{"compound": "V2Cd2C", "space_group": "P-3m1", "system": "(0001) surface, slab: large", "method": "the study of adsorption in HSE06 (starting from r²SCAN's structures)", "HSE06 adsorption energy of O [eV]": 1.83}